Calculated properties

AcSe (Fm3̄m) / GGA-PBE / volumetric mass density 8.06 g cm⁻³ / E_hull (compound itself excluded from the hull) -139 meV atom⁻¹ / cohesive energy 5.02 eV per atom / DOS at E_F 0.62 per eV per atom
Pt₂Pb (I4/mmm) / r2SCAN+rVV10 / volumetric mass density 16.27 g cm⁻³ / E_hull (compound itself excluded from the hull) 148 meV atom⁻¹ / cohesive energy 5.16 eV per atom / DOS at E_F 0.40 per eV per atom
LaNiGa (Pnma) / r²SCAN / volumetric mass density 7.56 g cm⁻³ / E_hull (compound itself excluded from the hull) 41 meV atom⁻¹ / cohesive energy 4.38 eV per atom / DOS at E_F 0.62 per eV per atom
RbKSnO₃ (C2/c) / HSE / theoretical min. direct gap 3.84 eV
AlIn3AsSb3 / GGA-PBEsol / mixing enthalpy ΔH_mix relative to the binaries 60.1 meV atom⁻¹
WSe₂ with Nb impurities at 10^19 cm⁻³, grown at 740 °C under conditions corresponding to 0.7 on a scale from anion-poor (0) to anion-rich (1) / VASP (PBEsol with hybrid band edges) / log10 of the hole concentration in cm⁻³ 18.17 / acceptor level above the valence band maximum 0.139 eV / log10 concentration at the solubility limit (at./cm³) 20.51 / dopant chemical potential relative to saturation -0.687 eV
Li₂SnPoO₆ (Pnn2) / r2SCAN+rVV10 / volumetric mass density 6.33 g cm⁻³ / E_hull (compound itself excluded from the hull) 40 meV atom⁻¹ / cohesive energy 4.21 eV per atom
CsCl-type LuPd (Pm3̄m) / r²SCAN / E_form -0.94 eV per atom
NaVMoO6 (P21/m) / r2SCAN+rVV10 / theoretical energy band gap 3.04 eV
tetragonal BiOBr (P4/nmm) / r2SCAN+rVV10 / E_form -1.29 eV per atom; vs lab value: formation enthalpy = -297 kJ/mol
perovskite CaSnO₃, Hᵢ / a hydrogen-like model (on r2SCAN's band mass) / donor level of interstitial hydrogen below the conduction-band minimum 0.02 eV / energy separation between the deepest defect level and the nearest band edge 0.02 eV
calcite CaCO₃ / r²SCAN / ion-clamped dielectric constant (r²SCAN) 2.63; vs lab value: electronic permittivity = 2.182 (calcite, along c, extrapolated from visible refractive index, refractive index dispersion)
LaTi₃SnSb₃ (Fmmm) / r²SCAN / volumetric mass density 6.88 g cm⁻³ / E_hull (compound itself excluded from the hull) 5 meV atom⁻¹ / cohesive energy 4.36 eV per atom / DOS at E_F 0.53 per eV per atom
Ba₄O₃Cl₂ (P3̄m1) / r²SCAN / V/N 27.6 Å^3/atom
Y2NiIn (Cmcm) / r²SCAN / maximum on-site magnetic moment 0.36 Bohr magnetons / saturation magnetization 0.00 T / absolute value of the spin polarization at E_F 0.0 % / energy gain of the FM state over the most stable alternative spin configuration -4 meV per magnetic atom
PdO₂ (P3̄m1) / rev-vdW-DF2 / E_form -0.48 eV per atom
Hf₂Ni (I4/mcm), (101) face, NSP calculation / r²SCAN / surface formation energy 2.03 J/m²
RbPb₂Cl₅ (I4/mcm) / r2SCAN+rVV10 / V/N 27.8 Å^3/atom
GdLu₂Cd₃ (Cmmm) / r²SCAN / maximum on-site magnetic moment 7.39 Bohr magnetons / saturation magnetization 0.62 T / absolute value of the spin polarization at E_F 14 % / energy gain of the FM state over the most stable alternative spin configuration 6 meV per magnetic atom
NaBaPt (P6₃/mmc), (101̄1) face / GGA-PBE (remark: perhaps lowered by a distortion) / surface formation energy 0.27 J/m²
CsMo₂As₂ (I4/mmm), (001) face / r2SCAN+rVV10 / surface formation energy 0.46 J/m²
Cs₄Al₂O₅ (P3̄m1) / r²SCAN / volumetric mass density 4.77 g cm⁻³ / E_hull (compound itself excluded from the hull) 26 meV atom⁻¹ / cohesive energy 4.51 eV per atom
CdTe with As impurities at 10^17.4 cm⁻³, grown at 420 °C under conditions corresponding to 0.2 on a scale from anion-poor (0) to anion-rich (1) / our DFT code (r2SCAN) / log10 of the hole concentration in cm⁻³ 17.32 / acceptor level above the valence band maximum 0.0518 eV / log10 concentration at the solubility limit (at./cm³) 18.84 / dopant chemical potential relative to saturation -0.388 eV
LuTeBr (C2/m) / r2SCAN+D4 / net spin moment 0.00 μB per atom